First-principles data

| Formula | Symmetry | Functional | Result |
|---|---|---|---|
| Zr2Co2Ga | Immm | r2SCAN | plasma frequency ω_p 3.81 eV; square root of the mean-square Fermi velocity 3.67 ×10⁵ m/s; ρ_0 × λ 13.6 ×10⁻¹⁶ Ω m²; minimum plasma frequency 2.94 eV; highest plasma frequency ω_p in any direction 4.37 eV; resistivity × MFP along the best axis 10.9 ×10⁻¹⁶ Ω m² |
| RaAu2F8 | I-4 | r2SCAN | average volume of radium atoms by Bader partitioning 27.1 Å³; average volume of gold atoms by Bader partitioning 19.0 Å³; average volume of fluorine atoms by Bader partitioning 14.9 Å³ |